DFT results

Calculations on an O atom (bonded to 2 In, 1 Ga and 1 Zn at 1.94 to 2.28 Å) in InGaZnO₄ with an amorphous structure (defect-free, quenched sample 2) with LAK on r2SCAN geometries (remark: such values missed their lab check; a learned potential made the glass; the sign means little, as η is near 1) yield a ¹⁷O C_Q of -1.82 MHz.